Calculated properties

the Pd3Ti2 (110) surface (space group #63) (17.8 Å film) was studied in PBEsol, where its surface energy equals 1.96 J/m2.
S substituting for I in a sheet of Au2BrI (1 in 9) was studied in rMS-RPBEl (remark: doubtful), where its electron affinity equals 4.69 eV.
Within PET-OMat-S (machine-learned potential), a neutral vacant nickel site (VNi) in AgIn2Ni3 (space group #187) (36-atom cell, from the pure elements) is found to have a formation energy of 0.91 eV.
Ti2RhN (space group R-3m) was studied in PBEsol, where its lowest optical phonon at the zone centre (negative if imaginary) equals 111.4 cm⁻¹.